{"compound": "wurtzite ZnO", "space_group": "P63mc, No. 186", "system": "zinc monovacancy, charge -1, spin 1/2, about Cs symmetry, nucleus: Zn with 4 O at 1.96 to 1.98 Å, 4.82 Å from the atom with the most spin, mean of 2 alike", "method": "r2SCAN on HSE06 geometries", "remark": "the sign means little, as η is near 1", "CQ(⁶⁷Zn) [MHz]": 2.18}
{"compound": "monoclinic Ga1 In1 O4 Zn1", "space_group": "P2/m, No. 10", "system": "pair made of interstitial fluorine and zinc-site magnesium, Ga and Zn ordered in rows, charge 0, spin 1/2, about C1 symmetry, nucleus: Zn with 5 O at 1.96 to 2.08 Å, 2.08 Å from the atom with the most spin", "method": "PBEsol on HSE06 geometries", "remark": "a lower, rearranged state exists", "CQ(⁶⁷Zn) [MHz]": -12.3, "local spin population from Voronoi analysis [electrons]": 0.017}